| Crystal | System | Method | Remark | Smallest-magnitude principal value of the ⁶⁹Ga hyperfine tensor [MHz] | Intermediate-magnitude principal value of the ⁶⁹Ga hyperfine tensor [MHz] | ⁶⁹Ga A-tensor eigenvalue of largest magnitude [MHz] |
|---|---|---|---|---|---|---|
| wurtzite AlN | (V_Al + Ga_Al) complex, charge -1, spin 1, about C1 symmetry, nucleus: Ga with 4 N at 1.91 to 1.95 Å, part of the defect, 3.78 Å from the atom with the most spin | hybrid DFT (HSE06) | the isotropic part lacks core polarization | -42.0 | -46.4 | -47.6 |